Computed values

Task: estimate the LDA (VWN) result for B3 beryllium sulfide (biaxial ε_∥ = +1%, (001) plane).
Answer: effective mass of electrons 0.37 m0

Q: What does PET-OMat-S (machine-learned potential) give for MgTiTe2 in P63/mmc, #194?
A: The VRH shear modulus G is 32.08 GPa, the Young's modulus (Voigt–Reuss–Hill average) is 81.38 GPa, the C11 is 91.34 GPa, the C12 is 31.00 GPa, the C13 is 45.47 GPa and the C33 is 106.5 GPa.

Q: What does r2SCAN+SOC give for PdAg in Fd-3m, #227?
A: The near-Fermi-level density of states (DOS, window half-width ≈ 0.2 eV) is 0.518 states/eV per atom.

Task: estimate the r²SCAN result for Sc3AuGa3Ge2 in P-62m, #189.
Answer: heat of formation -0.7 eV/atom